Calculated properties

According to r²SCAN, ZnCd2Mg2Li5Te5Br5 (Pmn2_1) has a volume of 29.8 Å³/atom.

At the r²SCAN level, Y2PtGe (Amm2) shows a volume of 22.7 Å³/atom.

According to r²SCAN, ZrSm2PbO7 (Pmm2) has a volume of 14.0 Å³/atom.

According to r2SCAN+rVV10, Zn4Mg2TlLiS8 (P-42m) has a volume of 21.0 Å³/atom.